Computed values

Within optB88-vdW//rev-vdW-DF2, the surface reaction CHCHCCHCHCHO(ads) + O(ads) → CHCHCCHCHCO(ads) + OH(ads) on Rh(100) (remark: the same calculation in rev-vdW-DF2 missed its lab check) is found to have an activation barrier with respect to the separately adsorbed reactants of 1.11 eV.

Within optB88-vdW//rev-vdW-DF2, the reaction Mo(CH2CHCH2)Cp(CO)2* + O* → MoCp(CO)2* + CH2CH(CH2)O* on Mo(321) (remark: the same calculation in rev-vdW-DF2 missed its lab check; an adsorbate's ring lies on the surface, and has nearly left its metal; the path may rise further; the barrier may be far too high, as the path may not begin at the reactant's lowest pose; only an estimate, as no saddle converged) is found to have an activation barrier with respect to the separately adsorbed reactants of 1.57 eV.